indium(III) antimonide (InSb) (P4/mmm), initial structure: P4/mmm by DFT-PBEsol => density of states within about 0.2 eV of the Fermi energy 0.532 states/eV per atom, average Fermi velocity 9.957 10⁵ m/s
lanthanum hexaboride (LaB₆) (Pm-3m) by DFT (LDA) => density of states within about 0.2 eV of the Fermi energy 0.129 states/eV per atom, G_H 143.9 GPa, Young's modulus (Voigt–Reuss–Hill average) 344.7 GPa, stiffness matrix element C11 513.2 GPa, stiffness matrix element C12 28.70 GPa, stiffness matrix element C44 100.1 GPa; vs lab value: Young's modulus = 478 GPa (CaB6 type), C11 = 474 GPa (single crystal, 200 K, ultrasonic), C12 = 18 GPa (single crystal, 200 K, ultrasonic), C44 = 90.1 GPa (single crystal, 300 K, sound velocity)
PtAl₄ (Ccce) by rVV10 => density of states within about 0.2 eV of the Fermi energy 0.371 states/eV per atom
ordered Si₀.₅Sn₀.₅ (I-4m2) by WC => density of states within about 0.2 eV of the Fermi energy 0.414 states/eV per atom, average Fermi velocity 12.21 10⁵ m/s
YZrCl₂, isolated sheet, under an in-plane biaxial strain of +1.2% by DFT-PBE => density of states within about 0.2 eV of the Fermi energy 0.900 states/eV per atom, E_strain 2.489 meV atom⁻¹, mean in-plane 2D stress (positive = tensile) 1.201 N/m
ZnNSe3 (C2/m) by vdW-DF-cx => density of states within about 0.2 eV of the Fermi energy 0.245 states/eV per atom
ZrVN2 (R-3m), at 8 GPa by DFT-r2SCAN => density of states within about 0.2 eV of the Fermi energy 0.466 states/eV per atom, average Fermi velocity 4.465 10⁵ m/s
MgY₂NiLi (Cmmm) by DFT (LDA) => density of states within about 0.2 eV of the Fermi energy 0.684 states/eV per atom
TlAl2CAs (P4mm) by rev-vdW-DF2 (remark: doubtful) => density of states within about 0.2 eV of the Fermi energy 0.099 states/eV per atom
half-Heusler MgCuBi, +1.5% equibiaxial strain in (110) by PW91 => density of states within about 0.2 eV of the Fermi energy 0.199 states/eV per atom, average Fermi velocity 7.500 10⁵ m/s
VReS₂Te₂ (P-6m2), +1.5% equibiaxial strain in (0001) by LDA (VWN) => density of states within about 0.2 eV of the Fermi energy 0.550 states/eV per atom
niobium mononitride (NbN) (P6₃mc) by DFT-PBE => density of states within about 0.2 eV of the Fermi energy 0.300 states/eV per atom, average Fermi velocity 3.247 10⁵ m/s, structural energy difference relative to the P63/mmc form 190.1 meV atom⁻¹